Q: What does r²SCAN give for RuFeO3 [Amm2] (remark: not the ground state)?
A: The net magnetization is 1.20 μB per atom.

Q: What does PET-OMat-S (machine-learned potential) give for Ga5As4Sb [I-4m2]?
A: The G_VRH is 35.22 GPa, the VRH Young's modulus is 87.28 GPa, the elastic tensor component C11 is 108.4 GPa, the elastic tensor component C12 is 19.80 GPa, the elastic tensor component C13 is 39.34 GPa and the elastic tensor component C33 is 87.69 GPa.

Q: What does r2SCAN+rVV10 give for Ru4FeMnTi2 [I4/mmm]?
A: The net magnetization is 0.90 μB per atom.

Q: What does HSE give for Ag3CuSi2Se6 [P1] (at 1 GPa)?
A: The lattice parameter a is 6.571 Å, the unit cell dimension b is 6.992 Å, the c-axis length is 7.015 Å, the D_calc is 5.393 g cm⁻³, the mean nearest-neighbour (NN) spacing is 2.357 Å and the shortest Se–neighbor distance in the first coordination shell is 2.216 Å.

Task: estimate the r²SCAN result for InP3Sb4 [Cm] (on the lattice of InB3Sb4) (remark: without LO-TO splitting).
Answer: highest-frequency Γ mode without LO–TO splitting 466 cm-1

Q: What does GGA-PBEsol give for Al2MoTi2 [C2/m]?
A: The E_form is -0.30 eV atom⁻¹.

Q: What does PET-OMat-S (machine-learned potential) give for Mg2PbSiP4 [I-4]?
A: The bulk modulus B is 58 GPa.

Task: estimate the r²SCAN result for SrMgZnAl2 [I-4m2].
Answer: near-Fermi-level density of states (DOS, window half-width ≈ 0.2 eV) 0.416 states/eV per atom, free-carrier plasma energy averaged over all directions 5.340 eV, basal-plane Drude plasma energy ħω_p 4.925 eV, intraband plasma frequency ω_p (E ∥ c) 6.085 eV, direction-averaged ρλ 14.30 10⁻¹⁶ Ω m² and in-plane ρ_0 × λ (⊥ c) 16.24 10⁻¹⁶ Ω m²